First-principles data

- hydroxylated monoclinic HfO2(-111), with 2.3 terminal OH and 2.3 bridging OH per nm², reaction Hf(NEtMe)4 → Hf(NEtMe)3* + NEtMe* (with further changes of bonds; Hf(NEtMe)4 = tetrakis(ethylmethylamido)hafnium), 1.31 nm² cell, gas at 10 Pa: transition-state theory on r2SCAN+rVV10 (remark: this method missed its lab check on sticking probabilities; crowded by its periodic images; other bonds change too; the product can fall back, so it assumes a further step that takes 1 s; with estimated vibrations) log10(net TOF / s⁻¹) at 150 °C, without competing reactions 3.5, log10(net TOF / s⁻¹) at 250 °C, without competing reactions 4.0, log10(net TOF / s⁻¹) at 350 °C, without competing reactions 3.1, log10(net TOF / s⁻¹) at 450 °C, without competing reactions -0.3
- clean TiN(100), trimethylindium adsorbed on a full inhibitor layer of aniline (bound by aniline → C6H6N* + ½ H2; 4.5 per nm²), 1.78 nm² cell: transition-state theory on optB88-vdW//r2SCAN+rVV10 (remark: not checked against measurements; with estimated vibrations) activation energy of non-dissociative desorption at 250 °C (Arrhenius) 0.50 eV, log10 of the first-order rate constant for molecular desorption in s⁻¹ at 150 °C 10.3, log10 of the first-order rate constant for molecular desorption in s⁻¹ at 250 °C 11.5, log10 of the first-order rate constant for molecular desorption in s⁻¹ at 350 °C 12.3